Calculations on Al2B2As3Sb (010) in Cm (9.3 Å slab) with hybrid DFT (HSE06) yield a computed min. direct gap of 1.312 eV. With MACE-MPA-0 (machine-learned potential), we obtain for ordered TiGe0.5Si1.5 in C2 a volume of 15 Å³/atom. With DFT (PBE), we obtain for S substituting for Te (site 1 of 3) in ordered CdSe0.25Te0.75 in P3m1 (1 out of 12) a lattice constant a of 4.582 Å, a c of 14.98 Å, a ⟨dNN⟩ (dopant site, 4-fold coordination) of 2.629 Å and a volume change per atom of -2.042 %. With MACE-MPA-0 (machine-learned potential), we obtain for Co4AgPd3 in R-3m a Debye characteristic temperature from elastic data of 369.6 K.